Computed values

Q: What does r²SCAN give for Si on Ga's site next to interstitial N in wurtzite GaN (P63mc) (charge 0, Cs symmetry, local vibrational mode: the 8th highest of 11, in a phonon gap)?
A: The share of the mode's kinetic energy (on an N 1.79 Å from the defect's Si, the higher in share of 2 such) is 0.19, the share of the mode's kinetic energy (on an N 1.79 Å from the defect's Si, the lower in share of 2 such) is 0.19, the share of the mode's kinetic energy (on the defect's N) is 0.12, the share of the mode's kinetic energy (on a nearby N) is 0.10, the share of the mode's kinetic energy (on an N 1.45 Å from the defect's N) is 0.09 and the share of the mode's kinetic energy (on a Ga 1.86 Å from the defect's N) is 0.05.

Task: estimate the r²SCAN result for a defect pair of a hydrogen interstitial defect and an oxygen vacancy in alpha-quartz O₂Si (P3₂21, trigonal) (charge -1, C1 symmetry, local vibrational mode: the highest of 2, mainly a stretch of Si-H).
Answer: share of the mode's kinetic energy (on the defect's H) 0.97, share of the mode's kinetic energy (on a Si 1.53 Å from the defect's H) 0.02 and angle of the motion from the c axis (for the defect's H) 61 degrees

Task: estimate the r²SCAN result for a defect pair of substitutional carbon on the oxygen site and substitutional carbon on the oxygen site in sapphire (Al₂O₃) (charge -1, C1 symmetry, local vibrational mode: the 2nd highest of 2) (remark: may lie within the host's longitudinal optical band).
Answer: share of the mode's kinetic energy (on a nearby O) 0.36, share of the mode's kinetic energy (on one of the defect's two C) 0.31, share of the mode's kinetic energy (on the other of the defect's two C) 0.11, share of the mode's kinetic energy (on a nearby Al) 0.08, share of the mode's kinetic energy (on an Al 1.93 Å from the defect's C) 0.04 and angle of the motion from the c axis (for one of the defect's two C) 49 degrees

Task: estimate the r²SCAN result for a defect pair of a chlorine interstitial defect and substitutional carbon in Si (charge +1, C1 symmetry, local vibrational mode: the 2nd highest of 3, mainly a stretch of Si-C).
Answer: share of the mode's kinetic energy (on the defect's C) 0.79, share of the mode's kinetic energy (on a Si 2.01 Å from the defect's C) 0.13, share of the mode's kinetic energy (on a Si 2.03 Å from the defect's C) 0.02, share of the mode's kinetic energy (on a Si 2.04 Å from the defect's C) 0.02 and angle of the motion from a ⟨111⟩ direction (for the defect's C) 9 degrees

Q: What does r²SCAN give for F on O's site next to interstitial H in monoclinic ZrO2 (P21/c) (charge 0, at a 3-fold site of O, C1 symmetry, local vibrational mode: the 2nd highest of 3)?
A: The share of the mode's kinetic energy (on the defect's H) is 0.97.

Task: estimate the r²SCAN result for Si on Hf's site next to a vacancy of Zr in HfZrO4 (Pc) (polar orthorhombic phase, Hf and Zr in alternate (001) planes, charge -4, C1 symmetry, local vibrational mode: the 2nd highest of 4, mainly a stretch of O-Si).
Answer: share of the mode's kinetic energy (on an O 1.63 Å from the defect's Si) 0.52, share of the mode's kinetic energy (on the defect's Si) 0.33, share of the mode's kinetic energy (on an O 1.58 Å from the defect's Si) 0.06 and share of the mode's kinetic energy (on an O 1.68 Å from the defect's Si) 0.03

Task: estimate the r²SCAN result for substitutional nitrogen on the oxygen site in bixbyite In₂O₃ (Ia-3, cubic) (charge +2, C1 symmetry, local vibrational mode: the only one, mainly a stretch of O-N).
Answer: share of the mode's kinetic energy (on the defect's N) 0.54, share of the mode's kinetic energy (on an O 1.41 Å from the defect's N) 0.46 and angle of the motion from a ⟨110⟩ direction (for the defect's N) 5 degrees

Q: What does r²SCAN give for a defect pair of a hydrogen interstitial defect and a silicon vacancy in zinc-blende GeSi (F-43m, cubic) (an ordered alloy, charge 0, Cs symmetry, local vibrational mode: the 3rd highest of 3, a bend or wag of H across its bond to Ge)?
A: The share of the mode's kinetic energy (on the defect's H) is 0.89 and the angle of the motion from a ⟨110⟩ direction (for the defect's H) is 17 degrees.

Task: estimate the r²SCAN result for a defect pair of a hydrogen interstitial defect and substitutional sulfur on the oxygen site in β-Ga₂O₃ (C2/m, monoclinic) (charge +1, at a 3-fold site of O, C1 symmetry, local vibrational mode: the 2nd highest of 2, a bend or wag of H across its bond to O) (remark: the structure may be metastable in r2SCAN).
Answer: share of the mode's kinetic energy (on the defect's H) 0.93 and share of the mode's kinetic energy (on an O 0.98 Å from the defect's H) 0.05

Q: What does r²SCAN give for a defect pair of substitutional silicon and substitutional nitrogen in Ge (at the measured lattice, charge 0, Cs symmetry, local vibrational mode: the highest of 5, shared by the defect's Si and N)?
A: The share of the mode's kinetic energy (on the defect's N) is 0.75, the share of the mode's kinetic energy (on the defect's Si) is 0.24 and the angle of the motion from a ⟨111⟩ direction (for the defect's N) is 16 degrees.

Task: estimate the r²SCAN result for a defect pair of a hydrogen interstitial defect and substitutional beryllium on the silicon site in 4H-CSi (P6₃mc, hexagonal) (4H polytype, charge -1, nearly C3v symmetry, local vibrational mode: the 3rd highest of 4, in a phonon gap).
Answer: share of the mode's kinetic energy (on a C 1.07 Å from the defect's H) 0.48, share of the mode's kinetic energy (on the defect's Be) 0.09, share of the mode's kinetic energy (on a nearby Si, the higher in share of 2 such) 0.08, share of the mode's kinetic energy (on the defect's H) 0.05 and share of the mode's kinetic energy (on a nearby Si, the lower in share of 2 such) 0.03

Task: estimate the r²SCAN result for N on Si's site in beta-Si3N4 (P63/m) (charge 0, C1 symmetry, local vibrational mode: the 3rd highest of 3 found about its light atoms, mainly a stretch of N-N, in a phonon gap) (remark: further local modes may be missing; may lie within the host's longitudinal optical band).
Answer: share of the mode's kinetic energy (on the defect's N) 0.19, share of the mode's kinetic energy (on an N 1.46 Å from the defect's N, the higher in share of 2 such) 0.19, share of the mode's kinetic energy (on an N 1.46 Å from the defect's N, the lower in share of 2 such) 0.13, share of the mode's kinetic energy (on a nearby Si) 0.07, share of the mode's kinetic energy (on a nearby N) 0.07 and share of the mode's kinetic energy (on an N 1.44 Å from the defect's N) 0.05

Q: What does r²SCAN give for a defect pair of substitutional niobium on the hafnium site and substitutional carbon on the oxygen site in monoclinic HfO₂ (charge +2, at a 3-fold site of O, C1 symmetry, local vibrational mode: the only one, mainly a stretch of O-C)?
A: The share of the mode's kinetic energy (on the defect's C) is 0.62 and the share of the mode's kinetic energy (on an O 1.42 Å from the defect's C) is 0.33.

Task: estimate the r²SCAN result for a defect pair of a nitrogen self-interstitial and substitutional hafnium on the aluminum site in AlN (charge -2, Cs symmetry, local vibrational mode: the 3rd highest of 3, mostly of atoms other than the defect's N).
Answer: share of the mode's kinetic energy (on an N 2.31 Å from the defect's N, the higher in share of 2 such) 0.73, share of the mode's kinetic energy (on a nearby Al) 0.12, share of the mode's kinetic energy (on the defect's N) 0.07 and share of the mode's kinetic energy (on an N 2.31 Å from the defect's N, the lower in share of 2 such) 0.03

Task: estimate the r²SCAN result for a defect pair of a zinc vacancy and substitutional silicon on the gallium site in GaInO₄Zn (P2/m, monoclinic) (Ga and Zn ordered in rows, charge -1, C1 symmetry, local vibrational mode: the 2nd highest of 4, mainly a stretch of O-Si).
Answer: share of the mode's kinetic energy (on an O 1.65 Å from the defect's Si) 0.55, share of the mode's kinetic energy (on the defect's Si) 0.36, share of the mode's kinetic energy (on an O 1.67 Å from the defect's Si) 0.03 and share of the mode's kinetic energy (on an O 1.62 Å from the defect's Si) 0.02

Task: estimate the r²SCAN result for a defect pair of a hydrogen interstitial defect and a zinc vacancy in OZn (charge -1, Cs symmetry, local vibrational mode: the 5th highest of 5 found about its light atoms, mostly of atoms other than the defect's H, in a phonon gap) (remark: further local modes may be missing).
Answer: share of the mode's kinetic energy (on an O 0.98 Å from the defect's H) 0.50, share of the mode's kinetic energy (on a nearby Zn) 0.06, share of the mode's kinetic energy (on the defect's H) 0.03 and share of the mode's kinetic energy (on a nearby O) 0.02

Task: estimate the r²SCAN result for a hydrogen interstitial defect in BN (F-43m, cubic) (charge +1, Cs symmetry, local vibrational mode: the highest of 2, mainly a stretch of N-H).
Answer: share of the mode's kinetic energy (on the defect's H) 0.94, share of the mode's kinetic energy (on an N 1.00 Å from the defect's H) 0.06 and angle of the motion from a ⟨110⟩ direction (for the defect's H) 16 degrees

Q: What does r²SCAN give for a defect pair of an indium vacancy and substitutional silicon on the indium site in InP (charge -2, Cs symmetry, local vibrational mode: the 4th highest of 6 found about its light atoms, mostly of atoms other than the defect's Si, in a phonon gap) (remark: further local modes may be missing)?
A: The share of the mode's kinetic energy (on a P 2.33 Å from the defect's Si) is 0.04.

Q: What does r²SCAN give for B on Si's site next to F on O's site in HfSiO4 (I41/amd) (charge 0, Cs symmetry, local vibrational mode: the highest of 3)?
A: The share of the mode's kinetic energy (on the defect's B) is 0.67, the share of the mode's kinetic energy (on an O 1.39 Å from the defect's B) is 0.12, the share of the mode's kinetic energy (on an O 1.40 Å from the defect's B, the higher in share of 2 such) is 0.06, the share of the mode's kinetic energy (on an O 1.40 Å from the defect's B, the lower in share of 2 such) is 0.06 and the angle of the motion from the c axis (for the defect's B) is 25 degrees.

Q: What does r²SCAN give for a defect pair of a hydrogen interstitial defect and substitutional nitrogen on the selenium site in 2H-Se₂W (P6₃/mmc, hexagonal) (2H polytype, at the measured lattice, charge 0, C3v symmetry, local vibrational mode: the 2nd highest of 5, a bend or wag of H across its bond to N, 2-fold degenerate)?
A: The share of the mode's kinetic energy (on the defect's H) is 0.91 and the share of the mode's kinetic energy (on the defect's N) is 0.09.